Computed values

With r2SCAN+rVV10, we obtain for the etch step *HfF4 + *O + HF(g) + H2O(g) → *HfF4-F + *O-H + H2O(g) (HF splitting its H-F bond over HfF4 and O, with H2O as the proton's relay) on a-HfO2 with an areal fluorine density of 6.7×10¹⁴ cm⁻² (initial Hf site coordination: 3 O at 1.96/2.03/2.03 Å + 4 F at 2.16/2.18/2.25/2.43 Å, A_cell = 1.19 nm²) (remark: one patch of a glass that a learned potential made; one site of one small amorphous model; the surface is metastable, as it has a lower form) a zero-point-energy correction to the reactant co-adsorption energy before reaction of 0.17 eV.
With r2SCAN+rVV10, we obtain for the reaction O-MoOCl3* + H2O + H2O → O-MoOCl2(OH)* + HCl + H2O (co-reactant's ligand exchange; following O-H* + MoOCl4 → O-MoOCl3* + HCl; the grafted Mo is bonded to one O of the surface) on α-cristobalite SiO2(101) with 4.9 single silanols per nm² (1.63 nm² cell) a zero-point correction to the co-adsorption energy of both molecules before reaction of 0.23 eV and a ΔE_ZPE of the overall reaction, from separated reactants to separated products of -0.07 eV.
With r2SCAN+rVV10, we obtain for the etch step *GaF2 + *N + HF(g) + H2O(g) → *GaF2-F + *N-H + H2O(g) (HF splitting its H-F bond over GaF2 and N, with H2O as the proton's relay) on GaN(0001), with three F for every four top Ga atoms (1.05 nm^2 surface supercell) (remark: the polar slab has an unscreened field) a zero-point-energy correction to the reactant co-adsorption energy before reaction of 0.21 eV.
With r2SCAN+rVV10, we obtain for the etch step *Zr + *OH + HF(g) + HF(g) → *Zr-F + HF(g) + H2O(g) (HF turning OH into H2O, with a second HF as the proton's relay) on hydroxylated m-ZrO2(-111) (4.5 bridging OH nm⁻²) (1.33 nm^2 surface supercell) a zero-point-energy correction to the reactant co-adsorption energy before reaction of 0.14 eV and a zero-point contribution to the reaction energy with reactants and products both at infinite separation of -0.01 eV.
Calculations on the etch step (*Si)3Si(CH3) + H2O(g) + H2O(g) → (*Si)2Si(CH3)(OH) + *SiH + H2O(g) (H2O breaking the Si-Si back bond, with a second H2O as the proton's relay) on CH3-Si(111) (every atop Si site bearing one CH3) (supercell cross-section 1.15 nm²) with r2SCAN+rVV10 yield a ZPVE correction to ΔE_coads of the two molecules in the pre-reaction state of 0.11 eV and a ZPE contribution to the overall reaction energy (reactants and products both separated) of 0.04 eV.
Calculations on the etch step (*Ge)2(*GeH)SiF + HF(g) + H2O(g) → (*Ge)2SiF2 + *GeH2 + H2O(g) (HF breaking the Si-Ge dimer bond, with H2O as the proton's relay) on Si0.5Ge0.5(100)-(2×1) slab with every dimer atom bonded to a single H (reactant-state bonds at one Si centre: r(Si–F) = 1.61 Å, r(Si–Ge) = 2.38/2.39/2.45 Å, cell area = 1.22 nm²) with r2SCAN+rVV10 (remark: one random arrangement of the alloy) yield a zero-point-energy correction to the reactant co-adsorption energy before reaction of 0.17 eV and a zero-point contribution to the reaction energy with reactants and products both at infinite separation of 0.03 eV.
Calculations on the reaction N-MoCl4* + NH3 + NH3 → N-MoCl3(NH2)* + NH3·HCl (co-reactant's ligand exchange; following N-H* + MoCl5 → N-MoCl4* + HCl; the grafted Mo is bonded to one N of the surface; one surface proton has also moved) on β-Si3N4(0001) surface with 6.0 NH2/nm² and 6.0 NH/nm² (periodic surface cell, 1.50 nm²) with r2SCAN+rVV10 yield a zero-point correction to the co-adsorption energy of both molecules before reaction of 0.18 eV.
With r2SCAN+rVV10, we obtain for the etch step *Ga + *OH + HF(g) + NH3(g) → *Ga-F + H2O(g) + NH3(g) (HF turning OH into H2O, with NH3 as the proton's relay, with its F going to Ga) on amorphous InGaZnO4 surface bearing 6.9 OH per square nanometre (1.16 nm^2 surface supercell) (remark: one patch of a glass that a learned potential made; the surface is metastable, as it has a lower form) a zero-point-energy correction to the reactant co-adsorption energy before reaction of 0.14 eV and a zero-point contribution to the reaction energy with reactants and products both at infinite separation of 0.00 eV.